Calculated properties

Calculations on an extra F atom in amorphous TaC (mean over cells, without zero-point energy) with r2SCAN (remark: not checked against measurements; the glass itself settled at a site, which makes this unsure; a most stable site has a host atom moved to another place, and a lower one may have been missed; a site's energy may be too low, if the glass itself settled; a learned potential made the glass) yield a solution energy at the most stable site (per atom, from F2 gas) of -4.12 eV.